Simulation summary

Task: estimate the r2SCAN+SOC result for the (100) surface of ScZrTiAl [P4/nmm] (4.2 Å film).
Answer: surface energy 1.5 J/m2

Task: estimate the LDA result for cubic CuGaGe (110) [F-43m] (10.2 Å film) (remark: doubtful: it includes the strain energy of another functional's geometry).
Answer: surface energy 1.0 J/m2

Q: What does r2SCAN give for the (001) surface of TiRh2 [Pnma] (15.6 Å film)?
A: The surface energy is 2.3 J/m2.

Task: estimate the HSE06 result for the (110) surface of SrLaAuGe [F-43m] (7.9 Å film) (remark: doubtful: it includes the strain energy of another functional's geometry).
Answer: surface energy 0.7 J/m2

Task: estimate the HISS result for orthorhombic ordered InP0.5As0.5 (100) [Pmn21] (6.3 Å film) (remark: doubtful: it includes the strain energy of another functional's geometry).
Answer: surface energy 0.7 J/m2

Task: estimate the MACE-MPA-0 (machine-learned potential) result for tetragonal Cr2Mn3Al (110) [P4/mmm] (7.9 Å film).
Answer: surface energy 2.3 J/m2

Q: What does SCAN+rVV10 give for orthorhombic FrNa2P (100) [Pmmn] (9.9 Å film) (remark: doubtful: it includes the strain energy of another functional's geometry)?
A: The surface energy is 0.4 J/m2.

Q: What does mBEEF give for tetragonal MgLa3Al2 (110) [P4/mmm] (10.6 Å film) (remark: doubtful: it includes the strain energy of another functional's geometry)?
A: The surface energy is 0.8 J/m2.

Task: estimate the LDA result for orthorhombic PdNi2B (010) [Cmcm] (8.3 Å film) (remark: doubtful: it includes the strain energy of another functional's geometry).
Answer: surface energy 2.2 J/m2

Q: What does r2SCAN+rVV10 give for monoclinic MoRuNi (010) [P21/m] (6.3 Å film) (remark: doubtful: it includes the strain energy of another functional's geometry)?
A: The surface energy is 3.0 J/m2.

Task: estimate the vdW-DF2 result for monoclinic NiCu2Sn4 (010) [C2/m] (6.2 Å film) (remark: doubtful: it includes the strain energy of another functional's geometry).
Answer: surface energy 0.5 J/m2

Task: estimate the LDA result for the (010) surface of Cd3ZnS2Se2 [Amm2] (10.5 Å film) (remark: doubtful: it includes the strain energy of another functional's geometry).
Answer: surface energy 0.5 J/m2

Task: estimate the PET-OMat-S (machine-learned potential) result for tetragonal Sc5RuPd4 (110) [P4/mmm] (4.6 Å film).
Answer: surface energy 1.2 J/m2

Task: estimate the PET-OMat-S (machine-learned potential) result for tetragonal TiPdNiAu (100) [I-4m2] (7.7 Å film).
Answer: surface energy 1.8 J/m2

Q: What does HSE06 give for the (11-20) surface of GaSiO3 [P-31m] (4.7 Å film) (remark: doubtful: the cells may differ in a second way, such as a distortion that only some of them made, so their differences needn't come from the stated change)?
A: The surface energy is 1.0 J/m2.

Task: estimate the HSE06 result for tetragonal BaAl2Te4 (101) [P4/nbm] (7.8 Å film).
Answer: surface energy 0.4 J/m2